Crystal; System; Theory; Remark; Core-electron binding energy shift ΔCEBE of O 1s from the O mean in the defect-free film [eV]
amorphous phase of InGaZnO4 (270 K/ps quench); "O atom (neighbours Ga at 1.86 Å (which has 4 O), Ga at 2.10 Å (4 O), In at 2.16 Å (6 O), In at 2.23 Å (6 O); 2.35 Å from the defect) at interstitial H (charge -1; as H on metal; nearest metals Ga at 1.7 Å, Ga at 1.8 Å, Ga at 2.5 Å, In at 2.8 Å and Ga at 3.2 Å)"; LAK ΔSCF on r²SCAN geometries; "not checked against measurements; a learned potential made the glass; usually not the lowest form at this charge; includes a lasting rearrangement of the glass; without the cell's charged background, about 0.2 eV higher per unit of positive charge"; 0.45